Within r2SCAN, the (100) surface of BaScSi [P4/nmm] (9.5 Å film) is found to have a D(E) averaged from about 0.2 eV below to about 0.2 eV above EF of 1.179 states/eV per atom.
Within PBEsol+SOC, the (010) surface of MnCoS3 [P2_1/m] (6.5 Å slab) (remark: doubtful) is found to have a D(E) averaged from about 0.2 eV below to about 0.2 eV above EF of 0.714 states/eV per atom, a largest atomic spin magnetic moment of 1.823 μ_B and a largest orbital moment magnitude on any atom of 0.012 μ_B.
Within r2SCAN, a (010) surface slab of BiPd4Pt (thickness: approx. 8 Å, indexing: ordered cell, substitution: Zn for outermost Pd) is found to have a D(E) averaged from about 0.2 eV below to about 0.2 eV above EF of 0.419 states/eV per atom.
Within PBEsol, the (001) surface of NiIr2 [Pnma] (11.8 Å slab) is found to have a D(E) averaged from about 0.2 eV below to about 0.2 eV above EF of 1.597 states/eV per atom.
The (010) surface of LaPd2Sn2 [C2/m] (3.4 Å film) was studied in r2SCAN, where its D(E) averaged from about 0.2 eV below to about 0.2 eV above EF equals 0.997 states/eV per atom.
Within OFR2, Pu2Pt2In [P4/mbm] (remark: not the ground state) is found to have a D(E) averaged from about 0.2 eV below to about 0.2 eV above EF of 2.032 states/eV per atom, a near-EF spin polarization of 70.46 % and a largest atomic spin magnetic moment of 4.920 μ_B.
Within MS-B86bl, the (100) surface of Al2Ir2La [P4/nmm] (6.4 Å slab) is found to have a D(E) averaged from about 0.2 eV below to about 0.2 eV above EF of 0.603 states/eV per atom.
The (101) surface of Mn5Nb4Zr [P4/mmm] (9.0 Å slab) was studied in HSE12s, where its D(E) averaged from about 0.2 eV below to about 0.2 eV above EF equals 0.544 states/eV per atom, its near-EF spin polarization equals -15.29 % and its largest atomic spin magnetic moment equals 4.350 μ_B.
The (001) surface of CoFe6 [I4/mmm] (9.8 Å slab) was studied in PBEsol+SOC, where its D(E) averaged from about 0.2 eV below to about 0.2 eV above EF equals 0.872 states/eV per atom, its largest atomic spin magnetic moment equals 2.888 μ_B and its largest orbital moment magnitude on any atom equals 0.078 μ_B.
A (101) surface slab of ScY3Mg2 (approximately 14 Å in thickness, {301}-oriented in the parent tetragonal frame, indium in place of the outermost magnesium) was studied in BEEF-vdW, where its D(E) averaged from about 0.2 eV below to about 0.2 eV above EF equals 1.421 states/eV per atom.
Within PBEsol, the (110) surface of MoV2Nb [P4/mmm] (4.3 Å slab) is found to have a D(E) averaged from about 0.2 eV below to about 0.2 eV above EF of 1.582 states/eV per atom.
Within vdW-DF-cx, the (100) surface of Nb2Cu [P4/nmm] (8.1 Å film) is found to have a D(E) averaged from about 0.2 eV below to about 0.2 eV above EF of 0.841 states/eV per atom.